gaseous YCp2H, name: bis(cyclopentadienyl)hydridoyttrium
functional: G0W0@ωB97X-D3(BJ)//ωB97X-D3(BJ)
remark: not checked against measurements
binding energy of occupied level 7, counted from the highest, with levels of like energy grouped: 13.8 eV
binding energy of occupied level 8, counted from the highest, with levels of like energy grouped: 17.5 eV
binding energy of occupied level 9, counted from the highest, with levels of like energy grouped: 18.0 eV
binding energy of occupied level 10, counted from the highest, with levels of like energy grouped: 22.5 eV
binding energy of occupied level 11, counted from the highest, with levels of like energy grouped: 26.7 eV
binding energy of occupied level 12, counted from the highest, with levels of like energy grouped: 31.7 eV

ZrCl<sub>4</sub>/α-cristobalite SiO<sub>2</sub>(101) with 4.9 OCH<sub>3</sub> nm⁻², not dissociated, surface concentration 0.61E14 cm-2
functional: r2SCAN+rVV10
remark: distant slab atoms move, so it may depend on the cell's size
deformation energy of the substrate: 0.57 eV
adsorbate distortion energy: 0.90 eV
adsorbate-surface interaction energy relative to the deformed fragments: -2.53 eV
nonlocal vdW term of the adsorption energy: -0.59 eV
ΔZPE of adsorption: 0.02 eV
highest harmonic vibrational frequency of the adsorbate: 387 cm⁻¹

gaseous Se(NH2)(OtBu), name: amido(tert-butoxo)selenium
functional: ωB97X-D3(BJ)
Hirshfeld charge of the selenium atom: 0.17 e
Hirshfeld charge of the amido ligand: -0.03 e
OtBu Hirshfeld charge: -0.14 e

Ni2Al3 in P-3m1, F migration by the interstitial mechanism, in the fastest direction, within the (001) plane, under 1 bar of F2, as if the solution stayed dilute and no compound formed
functional: r2SCAN + harmonic transition-state theory
remark: not checked against measurements; the barrier within one plane is at rougher settings; one saddle of the network is mostly a move of host atoms, with an assumed prefactor; one hop wasn't confirmed by a DFT saddle, so a barrier may be higher; reaching this path from the most stable site may cost more; beyond the dilute limit, so only a formal value
log₁₀ of the permeability Φ (atoms m⁻¹ s⁻¹) at 100 °C: 37.1
log₁₀ of the permeability Φ (atoms m⁻¹ s⁻¹) at 400 °C: 28.6
log₁₀ of the permeability Φ (atoms m⁻¹ s⁻¹) at 800 °C: 24.8